With revPBE+D3(BJ), we obtain for tetragonal CaSrTe2 (P4/mmm, no. 123) a ΔH_mix relative to SrTe (Fm-3m) and CaTe (Fm-3m) of 24.88 meV per atom.